Crystal & System & Method & Remark & log10(s$_r$) at 300 °C, with s$_r$ the reactive sticking coefficient without blocking by the layer \\
\hline
decomposition of adsorbed Al(CH$_3$)$_3$ to adsorbed Al(CH$_3$)$_2$ and adsorbed CH$_3$ on Mo(110) with 6.2 preadsorbed O atoms per nm² & 1.12 nm² cell & harmonic transition-state theory on RPBE//rev-vdW-DF2 & may be too fast, as any rise to the separated fragments isn't counted & -7.9 \\